Y2GeO5 (Pnma), at 600 K by r2SCAN meta-GGA => wavenumber below which modes carry 50% of the heat in a polycrystal with 100 nm grains 77 1/cm, wavenumber below which modes carry 90% of the heat in a polycrystal with 100 nm grains 219 1/cm